DFT results

- surface-bound CO on the (10-15) facet of ruthenium, 1.35 nm² cell: optB88-vdW//rev-vdW-DF2 (remark: a forced packing, past saturation) mean adsorption energy per adsorbate (negative if bound) (17.7 per nm²) -1.17 eV
- surface-bound N(CH3)3 on the (110) facet of molybdenum, 1.12 nm² cell: r²SCAN+rVV10//rev-vdW-DF2 mean adsorption energy per adsorbate (negative if bound) (0.9 per nm²) -1.34 eV, mean adsorption energy per adsorbate (negative if bound) (1.8 per nm²) -1.24 eV, mean adsorption energy per adsorbate (negative if bound) (2.7 per nm²) -1.10 eV, mean adsorption energy per adsorbate (negative if bound) (3.6 per nm²) -0.91 eV